First-principles data

| Formula | Case | Method | Remark | Change in ideal tensile strength (ITS) with respect to the undoped grain boundary [%] |
|---|---|---|---|---|
| Σ = 3 (111) symmetric tilt boundary about [11̄0] in bcc tungsten decorated with interstitial oxygen | one O atom per 0.17 nm² of GB area, tension normal to the GB at 0 K, lateral lattice parameters fixed, 30-site bicrystal, minimum width 4.5 Å, GB spacing 14 Å | PBEsol | not checked against measurements | -51.7 |
| interstitial B at the Σ5 (310)[001] symmetric tilt grain boundary in bcc Mo | one B atom per 0.31 nm² of boundary, pulled along its normal at 0 K with the lateral lattice held, 52-site bicrystal 5.2 Å across at its narrowest with boundaries 13 Å apart | RPBE | not checked against measurements; too small to tell from the scatter between runs | 8.1 |